rhombohedral perovskite LaAlO3, vacancy–hafnium defect pair (Va_O–Hf_Al), ground-state configuration in each charge state by HSE (remark: rough, as the host's stress is far from linear; the supercell may bias an open shell's anisotropy; not checked against measurements) => transition level above the valence band top at a hydrostatic volume change of -1.5% (0/-1) 5.208 eV, transition level above the valence band top at a hydrostatic volume change of +1.5% (0/-1) 5.179 eV, transition level above the valence band top at +2% biaxial strain in the (001) plane (0/-1) 5.099 eV
amorphous HfO2 with 6.7 OH per nm², surface O atom (bonded to 2 H and Hf; donating 2 H bonds to O; 1.5 Å below the adsorbate-free surface's top heavy atom) beside adsorbed atomic S, coverage 0.84 per nm² by HSE06 ΔSCF on r2SCAN+rVV10 geometries (remark: its lab check passed, but had no case like this; one small patch, and a learned potential made the glass; a bond of the surface opens) => core-level O 1s binding energy (from the vacuum level of the adsorbate-free surface, calibrated to one measured line) 538.07 eV, core-level O 1s binding-energy shift (relative to the substrate's own line) 3.72 eV
Al2O3/4H-SiC(0001) stack, O atom (bonded to 4 Al at 1.81 to 2.13 Å; 2.3 Å from the defect's centre; 5.0 Å into the amorphous Al2O3 from the interface at the Si face (0001) of 4H-SiC) at an O vacancy (charge 0; 5.3 Å into the amorphous Al2O3 from the interface at the C face (000-1) of 4H-SiC) in a stack by HSE06 ΔSCF (remark: atoms' shifts narrowly missed their lab check; one small model of the interface; not converged with the cell's size) => core-level O 1s binding-energy shift (relative to the same atom without the defect) 0.13 eV
F diffusion along the coincidence interface of Rh(111) with bcc Ta(110), 6:5 surface cells in registry, relative rotation 19.5°, tantalum strained by -0.4% and -2.4% by r²SCAN (remark: this method missed its lab check; an idealized interface; metastable, as the host can rebuild around the defect; the defect probably lies lower away from the interface) => segregation energy from its most stable site in bulk Rh (negative if bound) -1.47 eV
4H-SiC, hydrogen–titanium defect pair (H_i–Ti_Si), 4H polytype, charge 0, spin 1/2, on the quasi-cubic site of Si, about Cs symmetry, nucleus: H with 1 C at 1.12 Å and 1 Ti at 1.78 Å, part of the defect, 1.78 Å from the atom with the most spin by HSE (remark: this charge is never the stable one) => isotropic ¹H hyperfine coupling a -0.11 MHz, axial ¹H hyperfine coupling b (A∥ = a + 2b) 15.2 MHz, net spin on the atom (in its Voronoi cell) 0.052 electrons, net s spin on the atom (in its PAW sphere) 0.001 electrons, net p spin on the atom (in its PAW sphere) 0.004 electrons
Al(CH3)3 on Al/Ir-terminated IrAl(110) in the presence of preadsorbed CH2CHCH2 (2.9 × 10¹⁴ cm⁻²), supercell area of 1.02 nm² by rev-vdW-DF2 (remark: this method missed its lab check on clean surfaces; a bond is so stretched that an adsorbate may be little more than its pieces; an adsorbed state may be short-lived; it may split as it lands) => adsorption energy (negative if bound) -1.51 eV, change in adsorption energy from the clean surface (positive if weaker) 0.31 eV
complex between the products Pt(CH2CHCH2)I and CH3CHCH2 of the gas-phase Pt(CH2CHCH2)2 + HI protolysis, total electron spin 0 by ωB97X-D3(BJ) => entropy at 298 K and 1 bar relative to the separated reactants -127.9 J/(mol K), total Hirshfeld charge on the first reactant's atoms 0.27 e
HfF3 on the mixed hafnium/nitrogen-terminated HfN (100) surface by r2SCAN+rVV10//rev-vdW-DF2 (remark: the same calculation in rev-vdW-DF2 missed its lab check) => adsorption energy (negative if bound) -4.19 eV, formation energy (against Hf(s), HF(g) and H2(g)) -7.53 eV
reaction AlH(Cp)* → AlH* + (Cp)* on Al-terminated Ni2Al3(10-11) by harmonic transition-state theory on r2SCAN+rVV10//rev-vdW-DF2 (remark: the same calculation in rev-vdW-DF2 missed its lab check on barriers) => log10 of the forward rate constant in s⁻¹ (200 °C) 8.1, log10 of the forward rate constant in s⁻¹ (300 °C) 8.9, log10 of the forward rate constant in s⁻¹ (400 °C) 9.5, log10 of the backward rate constant in s⁻¹ (300 °C, per site at unit coverages) 3.5
reaction Ru(CH3NC(CH3)NCH2)(Me-amd)(CO)2* → Ru(Me-amd)(CO)2* + CH3NC(CH3)NCH2* on Ru(0001), Me-amd: N,N'-dimethylacetamidinate by harmonic transition-state theory on RPBE//rev-vdW-DF2 (remark: a ligand is bound by another atom than usual; the barrier may be far too high, as the path may not begin at the reactant's lowest pose; no saddle, as the path falls straight to the products) => log10 of the backward rate constant in s⁻¹ (300 °C, per site at unit coverages) 1.8
a-SiO2 slab with a surface OH concentration of 4.1 per nm², reaction (O)2Si(OEt)2* + H2O → (O)2Si(OH)(OEt)* + EtOH (co-reactant's ligand exchange; following O-H* + Si(OEt)4 → O-Si(OEt)3* + EtOH and then O-H* + O-Si(OEt)3* → (O)2Si(OEt)2* + EtOH; the grafted Si is bonded to two O of the surface), cell area 1.45 nm² by transition-state theory on rev-vdW-DF2//r2SCAN+rVV10 (remark: r2SCAN+rVV10 missed its lab check on barriers; one patch of a glass that a learned potential made) => log10 of the rate of crossing the barrier in s⁻¹ (from the gas at 1 Torr, per free site, 100 °C) -7.7, log10 of the rate of crossing the barrier in s⁻¹ (from the gas at 1 Torr, per free site, 200 °C) -5.9, log10 of the rate of crossing the barrier in s⁻¹ (from the gas at 1 Torr, per free site, 300 °C) -4.8, log10 of the rate of crossing the barrier in s⁻¹ (from the gas at 1 Torr, per free site, 400 °C) -4.0, log10 of the rate constant of crossing the barrier in s⁻¹ (from the adsorbed state, 100 °C) -3.3, log10 of the rate constant of crossing the barrier in s⁻¹ (from the adsorbed state, 200 °C) -0.4
rutile GeO2 (space group P42/mnm), As on Ge's site next to As on Ge's site, in its lowest form at each charge by HSE (remark: the pair may not be bound; not checked against measurements) => relaxation volume (charge +2, Fermi level at the valence band top) -0.7 Å³, relaxation volume (charge +2, Fermi level at the conduction band bottom) 16.2 Å³, slope of the formation energy with tensile biaxial strain in the (001) plane (charge +2, Fermi level at the valence band top) -18 meV/%, slope of the formation energy with tensile strain under uniaxial stress along [100] (charge +2, Fermi level at the valence band top) -5 meV/%
superlattice of alternating (001) layers of perovskite BaTiO3 and BaZrO3, 2 and 2 cation planes in turn, stress-free, space group Pnc2 by r2SCAN+rVV10 (remark: not checked against measurements) => effective coordination number of Ti 4.4, largest displacement of Ti from its ideal site 0.26 Å, mean bond length of Zr 2.088 Å, shortest bond of Zr 2.070 Å, effective coordination number of Zr 6, largest displacement of Zr from its ideal site 0.09 Å
perovskite SrZrO3 with 1 Mg for Zr and 2 Nb for Zr in 8 formula units, lowest arrangement found, stress-free, space group P-1, pseudocubic axes a ≤ b ≤ c by r2SCAN+rVV10 (remark: this method missed its lab check) => soft-mode frequency along a 89 cm-1, soft-mode frequency along b 83 cm-1, soft-mode frequency along c 97 cm-1, soft-mode share of the ionic permittivity along a 0.10, soft-mode share of the ionic permittivity along b 0.14, soft-mode share of the ionic permittivity along c 0.12
5-layer WSe2 in AbA BcB CaC BcB CbC stacking, stacking written from the bottom layer up, anion sites capitalized by rev-vdW-DF2 (remark: not checked against measurements; sensitive to the choice of valence shells) => interlayer binding energy (per interface) 22.64 meV/Å²
amorphous Ga-Zn oxide (Ga:Zn = 1:2), H atom (of a hydroxyl; nearest O at 0.979 and 2.01 Å; its O has Ga at 2.04 Å (which has 5 O), Zn at 2.08 Å (4 O)) at interstitial H (charge +1; as a hydroxyl; nearest metals Ga at 2.4 Å, Zn at 2.5 Å, Zn at 2.6 Å, Zn at 2.8 Å and Ga at 2.9 Å) by HSE06 on r2SCAN geometries (remark: such values missed their lab check, which had only other elements; a learned potential made the glass; includes a lasting rearrangement of the glass) => quadrupole coupling C_Q of ²H 0.256 MHz, field-gradient asymmetry η 0.07